Computed values

formula, space group, system, theory, result
Cu1 Pd1 Sr1 Zn1, "R3m, rhombohedral", -, HSE12s, density of states within about 0.2 eV of the Fermi level 0.355 states/eV per atom; mean Fermi velocity 7.858 10⁵ m/s
O1 Ti2 Zn1, "Cmcm, orthorhombic", -, N12, density of states within about 0.2 eV of the Fermi level 0.768 states/eV per atom
Mo2TiSe6, P-31m, on the lattice of Zr2TiSe6, SCAN+rVV10, density of states within about 0.2 eV of the Fermi level 0.562 states/eV per atom; spin polarisation near the Fermi level 98.14 %; largest spin moment on one atom 1.932 μB
Ba2 Ca2 Li1 Zn1, "Amm2, orthorhombic", -, DFT (PBEsol), density of states within about 0.2 eV of the Fermi level 1.048 states/eV per atom
Cu2InSn, Pmmn, started as Pmmn, DFT-LDA, density of states within about 0.2 eV of the Fermi level 0.347 states/eV per atom
Mg2Ni2Al, Immm, +6.75% shear strain between [001] and [100], DFT-LDA, density of states within about 0.2 eV of the Fermi level 0.432 states/eV per atom
Ti3Mo2C2N3, R3m, at 5 GPa, hybrid DFT (HSE06), density of states within about 0.2 eV of the Fermi level 0.307 states/eV per atom
Ca3 Cu1 N2 O1, "P4/mmm, tetragonal", +1% [001] uniaxial strain, HSE12s, "density of states within about 0.2 eV of the Fermi level 0.441 states/eV per atom; energy relative to the unstrained cell 0.972 meV/atom; uniaxial stress, positive in tension 2.061 GPa"